Compound, Space group, Method, Remark, Energy of mixing from NiTe2 and CoTe2 in the Pa-3 structure [meV/atom]
CoNiTe4, P21/c, OFR2, doubtful: it includes the strain energy of another functional's geometry, -2.719
Co3NiTe8, R-3, vdW-DF-cx, doubtful: it includes the strain energy of another functional's geometry, -1.056